Computed values

RuIr4 [I4/m, no. 87], (110) slab, film thickness 4.3 Å by MACE-MPA-0 (machine-learned potential) => γ_surf 3.13 J/m^2
YSc2In2N5 [I4/mmm, no. 139], (110) slab, film thickness 9.3 Å by DFT (r2SCAN) => γ_surf 1.01 J/m^2
HfV2Ga4 [I4/mmm, no. 139], (101) slab, film thickness 12.0 Å by DFT (r2SCAN) => γ_surf 1.60 J/m^2
Ag2Cr2SiS6 [C2/m, no. 12], (010) slab, film thickness 15.4 Å by MS1 (remark: not the ground state; doubtful: it includes the strain energy of another functional's geometry) => γ_surf 0.68 J/m^2
Fr2RbNbTe4 [I-42m, no. 121], (100) slab, film thickness 13.8 Å by r2SCAN+SOC (remark: doubtful: it includes the strain energy of another functional's geometry) => γ_surf 0.15 J/m^2
Nb2MoCo [P4/mmm, no. 123], (110) slab, film thickness 8.9 Å by DFT (PBEsol) => γ_surf 2.47 J/m^2
NbNiB2 [Pnma, no. 62], (001) slab, film thickness 12.2 Å by DFT (r2SCAN) => γ_surf 3.10 J/m^2
Ca5Pd4Ag [P4/mmm, no. 123], (110) slab, film thickness 9.9 Å by hybrid DFT (HSE06) (remark: doubtful: it includes the strain energy of another functional's geometry) => γ_surf 0.68 J/m^2
Cs2CaF4 [I4/mmm], (001) surface, 22.1 Å film by DFT (PBEsol) => γ_surf 0.14 J/m^2
ZrAgAl [P-62m], (10-10) surface, 17.6 Å film by PET-OMAD-S (machine-learned potential) => γ_surf 1.84 J/m^2
In2SbSe [P4/mmm], (110) surface, 14.8 Å film by DFT (r2SCAN) => γ_surf 0.25 J/m^2
BaScCuSe3 [P2_1/m, no. 11], (010) slab, film thickness 4.0 Å by hybrid DFT (HSE06) => γ_surf 0.41 J/m^2
Ga3PAs2 [Cc, no. 9], (010) slab, film thickness 17.8 Å by rSCAN (remark: doubtful: it includes the strain energy of another functional's geometry) => γ_surf 0.81 J/m^2
Ce2N2Se [P-3m1], (11-20) surface, 7.8 Å film by DFT (PBEsol) => γ_surf 1.06 J/m^2
C49-TiSi2, (110) slab, film thickness 10.2 Å by DFT (r2SCAN) => γ_surf 1.97 J/m^2
Sc2Pd2Ge3 [Cmcm, no. 63], (110) slab, film thickness 7.8 Å by r2SCAN+SOC (remark: doubtful: it includes the strain energy of another functional's geometry) => γ_surf 1.40 J/m^2
CaMg5P4 [P-3m1], (11-20) surface, 8.4 Å film by PET-MAD-S 1.6+D3(BJ) (machine-learned potential) => γ_surf 1.20 J/m^2
InAl2PSb2 [P3m1, no. 156], (11-20) slab, film thickness 4.3 Å by r2SCAN+SOC (remark: doubtful: it includes the strain energy of another functional's geometry) => γ_surf 0.42 J/m^2
Mg3RhAl3Si2 [P-62m, no. 189], (10-10) slab, film thickness 5.8 Å by HISS (remark: doubtful: it includes the strain energy of another functional's geometry) => γ_surf 1.15 J/m^2
NbCoAl [Pnma], (010) surface, 7.7 Å film by PET-OMat-S (machine-learned potential) => γ_surf 2.03 J/m^2
Cs2TeI4 [I4/mmm, no. 139], (101) slab, film thickness 6.4 Å by DFT (r2SCAN) => γ_surf 0.07 J/m^2
La3IrPt [C2/m, no. 12], (100) slab, film thickness 14.2 Å by DFT (r2SCAN) => γ_surf 0.79 J/m^2
CoNi5 [P4/mmm], (110) surface, 3.5 Å film by DFT (PBEsol) => γ_surf 2.67 J/m^2
In5AsSb4 [R-3m], (11-20) surface, 8.4 Å film by rev-vdW-DF2 (remark: doubtful: it includes the strain energy of another functional's geometry) => γ_surf 0.51 J/m^2